At the r²SCAN+D3(BJ)-ATM level, AgLaSrSTe2 in Cmcm, No. 63 shows a m_h* (harmonic average over directions) of 0.570 m_e.
According to rVV10, a 2D sheet of Bi2O2BrI in P4mm, No. 99 (1L nanosheet) has a m_h* (harmonic average over directions) of 0.467 m_e.
According to r²SCAN+D3(BJ), a 2D sheet of Pt2HfS3Se3 in Cm, No. 8 (2L) has a m_h* (harmonic average over directions) of 0.246 m_e.
At the GAM level, a 2D sheet of InSiTe3 in P-31m, No. 162 (2L) shows a m_h* (harmonic average over directions) of 0.335 m_e.
According to HISS, NpLi3NaO5 in Cm, No. 8 has a m_h* (harmonic average over directions) of 1.822 m_e, a maximum spin magnetic moment on a single atom of 0.936 Bohr magnetons and an enthalpy of mixing ΔH_mix from the I4/m end members Na4NpO5 and Li4NpO5 of 29.91 meV atom⁻¹.
According to LDA+U, Ca2Ti3PbO10 in P-1 has a m_h* (harmonic average over directions) of 4.445 m_e.
According to r²SCAN+SOC, CuLaSrSe3 in P2_1/m, No. 11 (remark: doubtful) has a m_h* (harmonic average over directions) of 1.038 m_e.
According to r2SCAN, post-perovskite SnCaO3 (remark: doubtful) has a m_h* (harmonic average over directions) of 1.368 m_e.
According to LDA, Ca2GeS4 in Fddd, No. 70 has a m_h* (harmonic average over directions) of 0.841 m_e.
According to r2SCAN, a 2D sheet of TiP2O6F2 in P-3m1, No. 164 (3L) has a m_h* (harmonic average over directions) of 1.285 m_e.
According to r²SCAN+D3(BJ)-ATM, GaIn3ScN5 in Imm2, No. 44 has a m_h* (harmonic average over directions) of 0.654 m_e.
At the rVV10 level, Hf4S7Se in Cm shows a m_h* (harmonic average over directions) of 0.693 m_e.